DFT results

Nb3Ir3Pt2 (space group P42/n), face: (0 0 1), rich: Pt by r2SCAN → minimum surface energy among (001) terminations at the Pt-rich end of the chemical potential range 1.95 J/m², WF of the (001) termination with the lowest surface energy at the Pt-rich chemical potential limit 4.37 eV